crystal & space group & system & functional & remark & result \\
\hline
rhombohedral barium metatitanate & - & substitutional Be impurity at the Ti site & r2SCAN with HSE06 band edges & the host's gap is unsure; the carriers probably lie mostly on the host's atoms & trap level E$_{t}$ − E$_{v}$ (+2/+1) 0.93 eV; trap depth E$_{c}$ − E$_{t}$ (+2/+1) 3.03 eV \\
amorphous Si3N4 with 4.3 F and 4.3 NH per nm² & - & C atom (in C2H3O2; bonded to 3 H and C) of reacted acetic acid (split into C2H3O2 (on Si) and H (on N)), coverage 0.86 per nm² & r2SCAN+rVV10 & one small patch, and a learned potential made the glass; the surface is metastable, as it has a lower form; other products may be lower & d_C-H 1.09 angstrom; C-C bond distance 1.50 angstrom; height above the topmost non-hydrogen atom of the adsorbate-free surface 1.9 angstrom \\
antipolar orthorhombic ZrO$_{2}$ (space group Pbca) in which aluminum and silicon substitute for 6.25% and 3.12% of the cations, respectively, and 1.56% of the oxygen sites are left empty to compensate & - & stress-free, one quasi-random Zr29Al2SiO63 cell & r2SCAN & not checked against measurements; the polar phase is strongly distorted & ΔE vs. Pca2_1 20.0 meV per formula unit \\
dried amorphous SiO2, with strained, exposed Si and 1.4 free OH per nm² & - & C atom (in C9H24N3Zr; bonded to 3 H and N; C-N 1.44 Å; one of 2 alike) of reacted Zr(NEtMe)4 (split into C9H24N3Zr (on O and Si) and C3H8N (on Si)), coverage 0.69 per nm² & r2SCAN ΔSCF on r2SCAN+rVV10 geometries & not checked against measurements; one small patch, and a learned potential made the glass; the surface is metastable, as it has a lower form; other products may be lower & carbon 1s core-level binding-energy shift relative to gas-phase TEMAZ C bonded to 3 H and N, averaged over 4 atoms 0.11 eV; initial-state part of the C 1s shift (relative to C bonded to 3 H and N in gaseous Zr(NEtMe)4, a mean over 4 such atoms) 0.59 eV; final-state (screening) part of the C 1s shift (relative to C bonded to 3 H and N in gaseous Zr(NEtMe)4, a mean over 4 such atoms) -0.48 eV \\
AlN (aluminium nitride) & - & N self-interstitial, net spin 2 μB at charge +1 and 1 μB at charge 0 & DD-r2SCAN + one-dimensional multiphonon theory with HSE06 coupling & such values missed their lab check badly, and real capture can be far faster & hole-capture cross section of the 0 charge state at room temperature, direct multiphonon process 4e-20 cm² \\
H interstitial near the interfaces of a Hf$_{0.5}$Zr$_{0.5}$O$_{2}$/SiO$_{2}$/Si(001) gate stack & - & 0.7 Å into the amorphous SiO2 from interface 2, the first interface of SiO2 with Hf0.5Zr0.5O2, bonded to 1 O at charge +1, bonded to 1 Hf + 1 Zr at charge -1 & r2SCAN & one site in one model; one charge is only metastable; the H stays a proton, with its electrons on the stack's own atoms; its depth differs with its charge; the same calculation in HSE06 missed its lab check & (0/-1) charge transition level above the Si VBM -0.77 eV \\
silicon (100)-(2×1) surface, dimer dangling bonds each saturated by one H & - & reaction Si-H* + Ni(iPr-amd)2 → Si-Ni(iPr-amd)* + HiPr-amd (ligand exchange on a hydrogen-ended surface; iPr-amd = N,N'-diisopropylacetamidinato), 1.18 nm² cell & HSE06-D3(BJ)//r2SCAN+rVV10 & not checked against measurements; a lower path may exist; a spin crossing wasn't calculated & overall kinetic barrier for reaction and desorption (largest cumulative climb between any state and a later one) 1.26 eV \\
the aqueous cleavage of the Sn-O bond of Sn(OH)3-OSn(OH)2CH3 (a cluster model of a tin-oxo resist) by HF with H3O⁺ & - & 3 further explicit waters, etchant at 1 mol/L, its parts already together, an alternative to the lowest path found, a path on which the metal first binds the new group & PBE0-D3(BJ)/SMD//B3LYP-D4 & this method missed its lab check; the metal has fewer neighbors than in many solids, so may react far more easily than its film; the metal may hold too few waters; ωB97M-V's barriers on metals are below measured ones; forms with a further bridge, which can be much lower, were left out & maximum Gibbs energy rise from the reactants or any minimum to a later transition state at 25 °C 39.5 kJ mol⁻¹ \\
reaction Ru(CH2CHCHCH2)(PhEt)* → Ru(CH2CHCHCH)(PhEt)* + H* on Ru(0001) precovered with 7.5 CO per nm² & - & 1.59 nm² cell, PhEt: ethylbenzene & optB88-vdW//rev-vdW-DF2 & the same calculation in rev-vdW-DF2 missed its lab check on clean surfaces' barriers & apparent activation barrier, referenced to the gas-phase reactant -1.35 eV \\
Co (cobalt metal) & Fm$\bar{3}$m, No. 225 & solute element Al at the (111)-oriented free surface, unreconstructed, with the B step (close-packed, with a triangular microfacet), on the vicinal (332) surface with terraces 11.3 Å wide, one Al per 7.3 Å of step, with Al attached to the step as an adatom & PBEsol & converged only to about 0.04 eV & WF shift vs. the pristine surface -0.05 eV \\
H$_{12}$Si$_{108}$ model of a-Si:H with 10% H & - & reaction Si-H + H2S → Si-SH + H2 of one molecule with one Si-H bond, at one 1.49 Å bond picked for a low transition state, with the attacked Si bonded to 1 H and 3 Si, and the leaving H to 1 Si, before the molecule comes & r2SCAN+rVV10 & a learned potential made the glass & net Bader charge of the silicon atom under attack 0.69 e; q$_{Bader}$(leaving H) -0.62 e \\
In(OH)$_{2}$(H$_{2}$O)-AsH$_{2}$ + H$_{2}$O$_{2}$ reaction in water (In–As bond oxidation, cluster model of InAs) & - & 1 further explicit water, etchant at 1 mol/L, a second alternative to the lowest path found, multistep oxidation & r2SCAN-D4/SMD//B3LYP-D4 & this method missed its lab check; the metal has fewer neighbors than in many solids, so may react far more easily than its film; the metal may hold too few waters; ωB97M-V's barriers on metals are below measured ones & maximum Gibbs energy rise from the reactants or any minimum to a later transition state at 25 °C 80.0 kJ mol⁻¹ \\
Zn_6 on O-terminated TiN(111), O filling every site of the next N layer & - & unreacted with the surface & r2SCAN+rVV10 & this method missed its lab check; a larger cell may hold a lower, longer shape; an idealized termination & energy of the non-flat (heaped or upright) geometry referenced to the flat-lying geometry -0.07 eV \\
ZnTe (zinc telluride) & - & substitutional Ge impurity at the Te site, charge -2, no free-carrier scattering, 1e20 defects/cm³ & PBEsol (partly with r2SCAN force constants) + T-matrix and Boltzmann transport & the same calculation in r2SCAN missed its lab check on dopants that give free carriers; the defect's scattering is probably a little low; the change in the bonds probably reaches beyond the atoms calculated & lattice thermal conductivity κ$_{L}$ at room temperature including only the force-constant perturbation of the defect 16.7 W m-1 K-1 \\
C interstitial near the SiO$_{2}$/4H-SiC(1$\bar{1}$00) interface & - & 0.6 Å into the amorphous SiO2 from interface 2, bonded to 1 C + 1 O at charge +2, bonded to 1 C + 2 Si at charge -2 & TASK & one site in one model; one charge is only metastable; not converged with the cell's size; the same calculation in HSE06 missed its lab check & defect level (-1/-2) above E$_{V}$ of 4H-SiC 3.01 eV \\
SnO2 & P42/mnm & rutile-type structure, in shear on (010) along [001], other stresses relaxed & PBEsol & - & true shear stress at a shear strain of 1.4% 1.25 GPa; true shear stress at a shear strain of 3.5% 3.11 GPa; true shear stress at a shear strain of 7% 6.09 GPa; true shear stress at a shear strain of 10.5% 8.87 GPa; true shear stress at a shear strain of 14% 11.3 GPa; true shear stress at a shear strain of 17.5% 13.4 GPa \\
Si$_{2}$N$_{2}$O (disilicon dinitride oxide) & Cmc2$_{1}$, No. 36 & substitutional Co impurity at the Si site, charge -1, spin 2, about C1 symmetry, nucleus: Co with 1 O at 1.79 Å and 3 N at 1.88 Å, part of the defect and with the most spin & DD-PBE0 on HSE06 geometries & - & Voronoi spin population of the atom 3.137 electrons \\
cleavage of the Ga–N bond by HF in water for the Ga(NH$_{2}$)$_{2}$(NH$_{3}$)-NHGa(NH$_{2}$)$_{2}$(NH$_{3}$) cluster model of GaN & - & 3 further explicit waters, etchant at 1 mol/L, a path on which the metal first binds the new group & PBE0-D3(BJ)/SMD//B3LYP-D4 & this method missed its lab check; the metal has fewer neighbors than in many solids, so may react far more easily than its film; the metal may hold too few waters; ωB97M-V's barriers on metals are below measured ones; forms with a further bridge, which can be much lower, were left out & maximum Gibbs energy rise from the reactants or any minimum to a later transition state at 25 °C 70.9 kJ mol⁻¹; decadic logarithm of the Eyring–Polanyi rate per bond in s⁻¹ at 25 °C with etchant at 1 mol dm⁻³ 0.4 \\
decomposition of chemisorbed or physisorbed N(CH$_{3}$)$_{2}$ to surface-bound CH$_{3}$NCH$_{2}$ and H on Al/Ru-terminated RuAl(110) & - & - & optB88-vdW//rev-vdW-DF2 & not checked against measurements & reaction energy E$_{rxn}$, non-interacting separate adsorbates -0.55 eV \\
Si-H bond oxidation by HO$_{2}$⁻ in water (Si cluster model Si(SiH$_{3}$)$_{3}$-H) & - & 1 further explicit water, etchant at 1 mol/L, multistep oxidation & B3LYP-D4/C-PCM & this method missed its lab check; with so few waters the barrier may be far off & Gibbs energy change at 25 °C on going from the structure at the foot of the ωB97M-V barrier to the one at its top 75.1 kJ mol⁻¹ \\
zinc-blende Si$_{0.5}$Ge$_{0.5}$ & F$\bar{4}$3m, No. 216 & complex formed by a substitutional Sb impurity at the Si site and a substitutional P impurity at the Ge site, an ordered alloy, charge +1, spin 1/2, about C3v symmetry, nucleus: Si with 4 Ge at 2.39 to 2.40 Å, 9.64 Å from the atom with the most spin, mean of 3 alike & HSE06 & rough, as it's sensitive to the k-mesh; the isotropic part lacks core polarization & ²⁹Si a$_{iso}$ -15.3 MHz; silicon-29 dipolar hyperfine coupling constant (A∥ − A$_{iso}$)/2 -0.22 MHz \\
wurtzite GaN with Li on 16.7% of the cation sites and Ta on 16.7% of the cation sites & - & stress-free, one quasi-random Ga32Li8Ta8N48 cell & r2SCAN+rVV10 & not checked against measurements & static dielectric constant perpendicular to c at fixed strain 12.20; static dielectric tensor component ε$_{33}$ at fixed strain 16.77 \\
upper-layer-shifted ZrSSe/SnSe$_{2}$ bilayer, 1/6 of the long diagonal from AbC CaB, with ZrSSe on top ordered Se-Zr-S from the bottom & - & sites lettered from the bottom, anions in capitals, strained to a common lattice, AbC AbC is at 1/3 & r2SCAN+rVV10 & not checked against measurements & energy difference ΔE from the AbC AbC configuration 51.55 meV per unit cell; d$_{int}$ (distance between the layers' facing atomic planes) 3.488 angstrom; ΔV (top vacuum − bottom vacuum) 7.6 mV \\
amorphous multicomponent oxide with In, Ga and Zn cations in a mole ratio of 1:2:1 & - & In atom (bonded to 6 O at 2.09 to 2.36 Å), defect-free, quenched sample 5 & HSE06 on r2SCAN geometries & such values missed their lab check, which had only other elements; a learned potential made the glass & ¹¹⁵In quadrupolar coupling constant C_Q 248 MHz \\
cubic Sc2O3 & Ia-3 & K on Sc's site, on the 8a site with 6 O neighbours at a mean 2.12 Å & r2SCAN with HSE06 band edges + a polaron self-interaction correction & - & ZPL energy for electron capture by the -1 charge state 4.31 eV; Franck-Condon shift d$_{FC}$ for capture of an electron by a center of charge -1 1.18 eV; mean energy of the phonons coupled to electron capture by a center of charge -1 62 meV; lower-bound Huang-Rhys factor for capture of an electron by the defect with charge -1 19.0; classical electron capture barrier ΔE$_{b}$ (initial charge -1) 2.07 eV; free-to-bound emission linewidth at room temperature (electron capture in charge state -1) 0.70 eV \\
chlorinated α-Al2O3(0001), with 5.1 terminal Cl and 5.1 bridging OH per nm² & - & reaction O-H* + AlCl3 → O-AlCl2* + HCl (first ligand exchange), 1.37 nm² cell & transition-state theory on HSE06-D3(BJ)//r2SCAN+rVV10 & r2SCAN+rVV10 missed its lab check on barriers; a higher saddle may lie on the way & log10(r/s⁻¹) per free site from the gas at 1 Torr and 100 °C -11.6; log10(r/s⁻¹) per free site from the gas at 1 Torr and 200 °C -9.3; log10(r/s⁻¹) per free site from the gas at 1 Torr and 300 °C -7.7; log10(r/s⁻¹) per free site from the gas at 1 Torr and 400 °C -6.6; log10(k/s⁻¹) from the adsorbed state at 100 °C -10.4; log10(k/s⁻¹) from the adsorbed state at 200 °C -5.8 \\
VN (vanadium(III) nitride) & P$\bar{6}$m2, No. 187 & solute Ti atoms, rich limits set by the pure elements or spontaneous vacancies, ignoring other compounds & optB86b-vdW on r2SCAN geometries & not checked against measurements; this route is in doubt & equilibrium activation energy for diffusion by the interstitial mechanism, relative to its most stable site (V-rich limit) 10.02 eV; equilibrium activation energy for diffusion by the interstitial mechanism, relative to its most stable site (N-rich limit) 12.76 eV \\
splitting of adsorbed SiH$_{3}$CH$_{3}$ into adsorbed SiH$_{2}$CH$_{3}$ and one hydrogen adatom on Si-terminated NbSi$_{2}$(10$\bar{1}$2) with silicon predeposited at an areal density of 13.7 atoms/nm² & - & 1.53 nm² cell & optB88-vdW//rev-vdW-DF2 & the same calculation in rev-vdW-DF2 missed its lab check on clean surfaces' barriers; the layer has a lower arrangement that the search missed; it binds differently on the clean surface & change in transition-state energy from the clean surface, with both energies relative to the gas 0.97 eV \\
bare monoclinic HfO2(-111) & - & C atom (bonded to O and 2 C, and to O of the surface) of intact adsorbed acetone, coverage 0.76 per nm² & PBEsol ΔSCF on r2SCAN+rVV10 geometries & its lab check passed, but had no case like this; a bond of the surface opens & C 1s BE (vs. E$_{vac}$ of the adsorbate-free surface, one-point calibration to experiment) 292.73 eV \\
Mg adatom defect in free-standing monolayer MoSe$_{2}$ (2H phase) & - & - & rev-vdW-DF2 & not checked against measurements & binding energy of the free neutral atom to the sheet (positive if bound) 0.37 eV \\
amorphous Al$_{2}$O$_{3}$ film on amorphous SiO$_{2}$ & - & O atom (bonded to 3 Al at 1.79 to 1.90 Å; 3.4 Å from the defect's centre; 3.8 Å into the amorphous Al2O3 from the other interface) at an O vacancy (charge +2; 4.4 Å into the amorphous Al2O3 from the interface) in a stack & r2SCAN ΔSCF on HSE06 geometries & atoms' shifts narrowly missed their lab check; one small model of the interface; includes a wider rearrangement of the stack & O 1s BE shift (reference: mean peak position inside the amorphous Al$_{2}$O$_{3}$, defect absent) 1.18 eV \\
interstitial H in amorphous In2O3 (in cells of 150 atoms) & - & 150-atom sample no. 6, Fermi level at the conduction band minimum, against ½H2 & r2SCAN & a learned potential made the glass; not checked against measurements; the trap may ionise in a larger cell & energy of formation at the most favourable site as a hydroxyl group with two neighbouring trapped electrons (charge -1) 0.28 eV \\